Calculated properties

Formula	Space group	Functional	Remark	Formation energy referenced to the Pnma phases of ZnHfO3 and ZnSnO3 [meV per atom]
Zn4HfSn3O12	#2	r2SCAN+D3(BJ)	doubtful: it includes the strain energy of another functional's geometry	0.031